Computed values

Calculations on a (01$\bar{1}$2)-oriented dolomite-type MnSn(BO$_3$)$_2$ surface (a half-occupied layer of B$_2$O$_2$ termination above 2 O, from the bulk band edges) with r2SCAN+U yield a conduction band minimum below the vacuum level of 3.99 eV. Calculations on a (010)-oriented CuRuF$_6$ surface (P$\bar{1}$) (F termination above 2 F, from the bulk band edges) with r2SCAN yield a conduction band minimum below the vacuum level of 7.06 eV. Calculations on the (102) surface of TbCuS2 (P21/c) (ending in Cu over Tb, from the bulk band edges) with r2SCAN (remark: 4f levels left out) yield a conduction band minimum below the vacuum level of 3.29 eV. Calculations on the (001) surface of Zn5SeS4 (I-4m2) (ending in half a plane of Zn over Se, from the bulk band edges) with r2SCAN yield a conduction band minimum below the vacuum level of 3.23 eV. Calculations on a (101)-oriented HfZrO$_4$ surface (I4$_1$md) (2 O termination above 2 O and Hf$_3$Zr, from the bulk band edges) with HSE06 yield a conduction band minimum below the vacuum level of 2.31 eV. With HSE06, we obtain for a (011)-oriented CdGeAsP surface (I2$_1$2$_1$2$_1$) (a half-occupied layer of As termination above Cd, from the bulk band edges) a conduction band minimum below the vacuum level of 3.73 eV. Calculations on the (10-11) surface of BaAgSb (P63/mmc) (ending in half a plane of Ba over Ag, from the bulk band edges) with HSE06 yield a conduction band minimum below the vacuum level of 1.97 eV. With r2SCAN, we obtain for the (100) surface of Ca3SiO (Pm-3m) (ending in half a plane of Ca2O over CaSi, from the bulk band edges) (remark: The ionisation energy lies outside the usual range, so it may be wrong) a conduction band minimum below the vacuum level of 1.38 eV. Calculations on a (001)-oriented BeGeAsP surface (I2$_1$2$_1$2$_1$) (a half-occupied layer of As termination above BeGe, from the bulk band edges) with HSE06 yield a conduction band minimum below the vacuum level of 4.30 eV. Calculations on a (100)-oriented C$_{10}$H$_8$CoN$_6$O$_4$S$_2$ surface (P$\bar{1}$) (2 H (out of CH$_2$O) termination above S and 2 C, from the bulk band edges) with r2SCAN+rVV10 yield a conduction band minimum below the vacuum level of 4.57 eV. Calculations on a (010)-oriented HgZn$_3$Te$_4$ surface (Pmn2$_1$) (HgZnTe termination above Te, from the bulk band edges) with r2SCAN+rVV10 yield a conduction band minimum below the vacuum level of 4.07 eV. Experimentally, ZnSe (F-43m) has an electron affinity of 4.09 eV (approximate value). With r2SCAN, we obtain for a (11$\bar{2}$0)-oriented 2H-ZnSe surface (ZnSe termination above ZnSe, from the bulk band edges) a conduction band minimum below the vacuum level of 3.97 eV. Calculations on a (11$\bar{2}$)-oriented alpha-BaHf(PO$_4$)$_2$ surface (O termination above O, O and PO, from the bulk band edges) with r2SCAN yield a conduction band minimum below the vacuum level of 2.26 eV. Calculations on the (001) surface of Y3VO7 (C2221) (ending in O over O and YV, from the bulk band edges) with r2SCAN yield a conduction band minimum below the vacuum level of 4.60 eV. Calculations on a (100)-oriented (NH$_4$)$_2$PaF$_7$ surface (P2$_1$/c) (a half-occupied layer of H$_2$F$_2$ termination above H, from the bulk band edges) with HSE06 yield a conduction band minimum below the vacuum level of 3.19 eV. With r2SCAN+rVV10, we obtain for a (101)-oriented ScAsS$_3$ surface (Pnma) (As termination above S and S, from the bulk band edges) a conduction band minimum below the vacuum level of 4.25 eV. With HSE06, we obtain for a (111)-oriented NiGaCr$_4$Se$_8$ surface (F$\bar{4}$3m) (Ga termination above 4 Se, from the bulk band edges) a conduction band minimum below the vacuum level of 5.54 eV. With r2SCAN+U, we obtain for the (110) surface of Na2UO2(BO3) (Cmcm) (ending in O over U, from the bulk band edges) a conduction band minimum below the vacuum level of 2.36 eV. With r2SCAN, we obtain for a (101)-oriented La$_2$IrO$_5$ surface (I4/m) (O termination above O and La, from the bulk band edges) a conduction band minimum below the vacuum level of 4.45 eV. Calculations on a (31$\bar{1}$)-oriented Ba$_2$SrMoO$_6$ surface (C2/m) (O termination above O and O, from the bulk band edges) with HSE06 yield a conduction band minimum below the vacuum level of 2.89 eV. Calculations on the (0001) surface of BaHfSi3O9 (P-6c2, no. 188) (top layer half a plane of BaHf, then 3 O, from the bulk band edges) with HSE06 yield a conduction band minimum below the vacuum level of -2.01 eV. Calculations on a (010)-oriented CuHgSCl surface (Pmma) (HgS termination above CuCl, from the bulk band edges) with HSE06 yield a conduction band minimum below the vacuum level of 3.38 eV. With r2SCAN, we obtain for the (10-1) surface of Ba2Pd(AsO4)2 (C2/m) (ending in O over O, from the bulk band edges) a conduction band minimum below the vacuum level of 4.36 eV. Calculations on a (102)-oriented CoSi$_3$P$_3$ surface (P2$_1$) (Si termination above P, from the bulk band edges) with r2SCAN yield a conduction band minimum below the vacuum level of 4.40 eV.